monoclinic hafnia, ruthenium incorporated on the hafnium sublattice, overall spin moment 2 μB when the defect charge is +2, 3 μB when it is +1 by r2SCAN + one-dimensional multiphonon theory with HSE06 coupling (remark: a lower electronic state was found; the host also self-traps holes; from an extrapolated curve; such values missed their lab check badly, and real capture can be far faster) -> σp (direct multiphonon, 300 K, q = +1) 1.5e-22 cm²
MoO3(C6H4NO2)(OH)²⁻ (aq), distorted octahedral, singlet, ligand bound by 1 carboxyl O and 1 ring N; ligand, in any protonation state: picolinate by ωB97M-V/SMD//B3LYP-D4 with no outer waters -> HOMO eigenvalue -9.488 eV, orbital energy of the possibly diffuse LUMO 0.453 eV, continuum solvation free energy ΔG_solv -885.6 kJ/mol, μ (center-of-mass origin) 18.12 D
gas-phase reaction Hf(NMe2)3(OiPr) → Hf(NMe2)3 + OiPr by a collision-limit estimate on r2SCAN-D4//PBE0-D3(BJ) (remark: not checked against measurements) -> common logarithm of an upper bound on the high-pressure-limit rate constant in s⁻¹ at 200 °C -34.7, common logarithm of an upper bound on the high-pressure-limit rate constant in s⁻¹ at 300 °C -25.3, common logarithm of an upper bound on the high-pressure-limit rate constant in s⁻¹ at 400 °C -18.6
dissociative electron capture by gaseous POBr to give PBr⁻ and atomic oxygen by PBE0-D3(BJ)//ωB97X-D3(BJ) (remark: not checked against measurements) -> reaction threshold energy from thermochemistry at 0 K 4.99 eV